Calculated properties

NbV2S6 (Cm) was studied in HSE06+D3(BJ), where its ΔHf equals -1.2 eV atom⁻¹. Within HSE06, a (1 0 1)-oriented Al5Pd4Co surface (P4/mmm) (5.8 Å thin film) (remark: doubtful: it includes the strain energy of another functional's geometry) is found to have a surface formation energy of 1.9 J/m^2. Within MACE-MPA-0 (machine-learned potential), a S-for-As substitution (site 3 of 5) in ordered In0.5Al0.5As0.625Sb0.375 (Cm) (1 out of 10) is found to have a substitution energy E_sub of -0.5 eV. a (11-20)-oriented ordered Mg0.4Cd0.6S0.2Te0.8 surface (R3m) (8.9 Å thin film) was studied in vdW-DF-cx, where its EA equals 3.5 eV. Within HSE06, a (1 1 0)-oriented ordered RuGe0.25Si0.75 surface (P4/mmm) (8.3 Å thin film) (remark: doubtful: it includes the strain energy of another functional's geometry) is found to have a surface formation energy of 1.8 J/m^2. Experiment gives undoped SrSnO3 (Pnma) a band gap of 4.0 eV (approximate value). A neutral Cu interstitial in SrSnO3 (P21/m) (30-atom cell) was studied in r²SCAN, where its calculated widest band gap in the vicinity of the Fermi level equals 0.938 eV and its calculated energy gap between occupied and unoccupied states equals 0.000 eV. Within r2SCAN+rVV10, a (1 1 0)-oriented MoTiN surface (I41md) (7.4 Å thin film) is found to have a calculated energy band gap of 0.0 eV. The (11-20) surface of HgGa4Sb4Te (R3m) (6.5 Å film) was studied in r²SCAN, where its EA equals 4.5 eV. The (010) surface of Ta4CN (C2/m) (9.3 Å film) was studied in HISS (remark: doubtful: it includes the strain energy of another functional's geometry), where its surface formation energy equals 3.6 J/m^2. Within r²SCAN, a C-for-B substitution in Ru6Hf2B (Fm-3m) (1 out of 4) is found to have a DOS near EF (about ±0.4 eV) of 1.016 states/eV per atom. Within HSE06, Sc substituting for Cr in CrMnO4 (Cmcm) (1 in 6) (remark: not the ground state) is found to have a net μ_spin per cell of 27 Bohr magnetons and a maximum site-projected spin moment of 4.276 Bohr magnetons. Within GGA-PBEsol, a neutral Ru vacancy in Ir5Ru4 (I4/mmm) (supercell size: 27 atoms) is found to have a DOS near EF (about ±0.4 eV) of 1.005 states/eV per atom. Within HSE06, Zn2MgS3 (Imm2) is found to have an average volume per atom of 21 Å³ per atom. Within HISS, a 2D sheet of Sn3TaS4Se4 (Pm) (2-layer slab) is found to have a calculated energy band gap of 0.0 eV. Within SG4, Ga2MoTa2 (P4/mbm) is found to have a DOS near EF (about ±0.4 eV) of 0.368 states/eV per atom. a (1 0 0)-oriented CoTiGe surface (Pnma) (9.2 Å thin film) was studied in r²SCAN, where its mean nearest-neighbour distance equals 2.373 Å, its geometric slab thickness excluding atomic radii equals 8.269 Å and its smallest interatomic separation equals 2.318 Å. a (1 0 0)-oriented Al5Cu4Co surface (C2/m) (15.0 Å thin film) was studied in r²SCAN, where its DOS near EF (about ±0.2 eV) equals 0.390 states/eV per atom. Al6Cu3Ni (P3m1) was studied in EAM (force field), where its average volume per atom equals 16 Å³ per atom. In experiments on SnS2 (P-3m1), the ionisation energy is 6.44 eV (single crystal, 300 K, slight surface contamination, possible band bending, XPS). Within GGA-PBEsol, the (1 1 0) surface plane of SnS2 (tin disulfide) (I-42d) (6.1 Å thin film) is found to have an IP of 6.5 eV. Tl substituting for Ga in Pt4Zn3Ga (C2/m) (1 in 4) was studied in r2SCAN+D3(BJ), where its substitution energy E_sub equals 2.0 eV. Within SevenNet-l3i5 (machine-learned potential), GaSn2As (I-42d) is found to have a bulk modulus K of 37 GPa. a (1 1 0)-oriented ZnRu5Ta4 surface (P4/mmm) (4.5 Å thin film) was studied in r2SCAN+SOC (remark: doubtful: it includes the strain energy of another functional's geometry), where its surface formation energy equals 2.3 J/m^2. V substituting for Ti in gamma-TiAl (P4/mmm) (1 in 16) was studied in r²SCAN, where its DOS near EF (about ±0.4 eV) equals 0.784 states/eV per atom. Within MACE-MPA-0 (machine-learned potential), a (1 1 0)-oriented Sn2Pb3SeTe4 surface (I4/mmm) (9.5 Å thin film) is found to have a surface formation energy of 0.2 J/m^2. Within HSEsol, the (11-20) surface plane of KCrO2 (potassium chromite) (P63/mmc) (4.6 Å thin film) (remark: not the ground state) is found to have a net magnetization of 0.8 μ_B/atom. Within r2SCAN+rVV10, MoSnS2Se2 (P1) is found to have a DOS near EF (about ±0.4 eV) of 0.343 states/eV per atom. Al4CuAgPtNi (Pmm2) was studied in r²SCAN, where its average nearest-neighbor distance around Ni (CN = 12) equals 2.702 Å. Within GGA-PBEsol, PtBa2As2 (C2/m) is found to have a DOS near EF (about ±0.2 eV) of 0.421 states/eV per atom, a polycrystalline shear modulus in the Voigt-Reuss-Hill approximation of 25.67 GPa, a Hill-averaged Young's modulus of 66.20 GPa, a Poisson's ratio νH in the Hill approximation of 0.289, a polycrystalline longitudinal elastic wave velocity vl of 3.428 km s⁻¹ and a speed of sound (shear waves, polycrystal) of 1.867 km s⁻¹. a (1 0 0)-oriented PtCuCaGe2 surface (I-4m2) (8.4 Å thin film) was studied in HSE06, where its DOS near EF (about ±0.2 eV) equals 0.351 states/eV per atom. Within r²SCAN, the (11-20) surface of CaZnSbH (R-3m) (6.5 Å film) is found to have a surface formation energy of 0.6 J/m^2. Within r²SCAN, Hf3ZrO (Pm-3m) is found to have a ΔHf of -1.1 eV atom⁻¹. a (0001)-oriented Zn3Zr surface (P63/mmc) (8.6 Å thin film) was studied in r²SCAN, where its work function φ equals 3.9 eV.